DFT results

Cs2RbAgF6 [Fm-3m] / SevenNet-0 (machine-learned potential) (remark: doubtful: the cell is unstable against strain in DFT) / bulk modulus 27 GPa
Cd3Be2S5 [Imm2] / PBEsol / bulk modulus 72 GPa
Hf2Ni2GaBi [P-4m2], lattice parameters set to Hf2Pt2GaBi values / PBEsol / bulk modulus 67 GPa
Ca2Au2AsSb [P3m1] / MACE-MPA-0 (machine-learned potential) / bulk modulus 50 GPa